{"formula": "first transition structure for hydrolytic scission of the Al-Sb bond of Al(OH)2(H2O)-SbH2, a molecular model of AlSb, in water", "case": "3 further explicit waters, in pure water, hydrolysis; at this point: Al-Sb breaks", "xc": "B3LYP-D4/C-PCM", "Al(central)–Sb(leaving) bond length [Å]": 3.505, "modulus of the imaginary frequency ωi [cm^-1]": 102}
{"formula": "third saddle point along the reaction path for Al–Sb bond rupture by HCl in water-solvated Al(OH)2(H2O)-SbH2 (cluster model for AlSb)", "case": "3 further explicit waters, etchant at 1 mol/L, its parts already together, a path on which the metal first binds the new group; at this point: H transfer", "xc": "B3LYP-D4/C-PCM", "Al(central)–Sb(leaving) bond length [Å]": 4.351, "modulus of the imaginary frequency ωi [cm^-1]": 1229}